We ran r²SCAN+rVV10 on the band of the Si-O stretch of OH bonded to Hf and Si (one mode per cell) at the reacting site before the step (O)2HfCl2* + H2O → (O)2HfCl(OH)* + HCl (earlier: HfCl4 binds at O-H and loses Cl as HCl, then the grafted group loses Cl as HCl to another O-H) on a-SiO<sub>2</sub> surface at a coverage of 4.1 OH/nm² (1.5 nm² surface cell) (remark: such values missed their lab check in r2SCAN+rVV10; one small patch, and a learned potential made the glass) and found that its harmonic vibrational frequency is 811 cm⁻¹.